{"compound": "low-density a-InGaZnO₄ (ρ = 5.24 g/cm³)", "system": "O atom (bonded to 2 In and 1 Zn; 2.89 Å from the defect) at interstitial H (charge -1; as H on metal; nearest metals Zn at 1.6 Å, Zn at 1.7 Å, Ga at 3.0 Å, In at 3.1 Å and Zn at 3.1 Å)", "method": "LAK on r²SCAN geometries", "remark": "such values missed their lab check; a learned potential made the glass; usually not the lowest form at this charge; includes a lasting rearrangement of the glass", "quadrupole coupling C_Q of ¹⁷O [MHz]": 4.70}